First-principles data

Within r2SCAN+rVV10, the band of the bend of CH bonded to two C and Hf (the 5th highest in wavenumber of 6 such; 2 modes per cell) at the reacting site after the step O-H* + (O)2Hf(C5H5)(NMe2)* → (O)3Hf(C5H5)* + HNMe2 (earlier: HfCp(NMe2)3 binds at O-H and loses NMe2 as HNMe2, then the grafted group loses NMe2 as HNMe2 to another O-H) on amorphous SiO2 with 4.1 OH/nm² (A_cell = 1.5 nm²) (remark: such values missed their lab check in r2SCAN+rVV10; one small patch, and a learned potential made the glass; the product may have lower forms) is found to have an intensity-weighted mean harmonic frequency of 921 cm⁻¹.